Calculated properties

* Be2SeTe (I-42d), +0.75% biaxial strain in the (100) plane: DFT-PBEsol energy relative to the unstrained cell 0.819 meV/atom, mean in-plane stress, positive in tension 0.896 GPa